First-principles data

1. gas-phase reaction SiBrCl3 → SiBrCl2 + Cl: r2SCAN+rVV10//PBE0-D3(BJ) (remark: not checked against measurements) ΔrH(298 K) 437.8 kJ/mol
2. Li2AgAl (F-43m), r2SCAN structure: r2SCAN + Boltzmann transport with a constant relaxation time (remark: this method missed its lab check on Hall coefficients for a constant mean free path) ordinary low-field Hall coefficient RH at 295 K (negative for electrons) 0.738 ×10⁻¹⁰ m³/C